Computed values

Task: estimate the DFT-HSE06 result for tetragonal Y2Ni3ZnGe4 (P-4m2) (at 4 GPa).
Answer: calculated VBM–CBM gap 0.00 eV

Task: estimate the DFT-r2SCAN result for orthorhombic VW3O8 (Immm) (under uniaxial strain of -3.6% in the [001] direction).
Answer: calculated VBM–CBM gap 0.00 eV